Calculated properties

compound  space group  theory  remark  ΔHf [eV atom⁻¹]
Ba₄PbAt₄  C2/m, no. 12  PET-MAD-S 1.6 (machine-learned potential)  -  -1.59
PtPd₃Te₈  C2/m, no. 12  LDA  doubtful: it includes the strain energy of another functional's geometry  -0.38
Pt₈TeSe₇  R3m, no. 160  r²SCAN+D3(BJ)  -  -0.33
ZnSnCSe  I2₁2₁2₁, no. 24  PET-OMat-S (machine-learned potential)  -  0.26
CuAgSi₄P₆  Cm, no. 8  SevenNet-l3i5 (machine-learned potential)  -  -0.17
Hf2Au8Zn  Immm  SevenNet-0 (machine-learned potential)  -  -0.40
Na₂LiAu₃C₆  R32, no. 155  PET-OMAD-S (machine-learned potential)  -  0.35
Pb₂SeO₄F₂  C2/c, no. 15  r²SCAN+rVV10  -  -1.60
Y₃ScAg₂  P4/mmm, no. 123  LDA  doubtful: it includes the strain energy of another functional's geometry  -0.18
In₆BiSb₂Se₃  C2/m, no. 12  r2SCAN  -  -0.33
Cr3Si-type Ta₃Pt  -  r2SCAN  -  -0.46
HfTaV₂Ge₂  Cmcm, no. 63  LDA  doubtful: it includes the strain energy of another functional's geometry  -0.54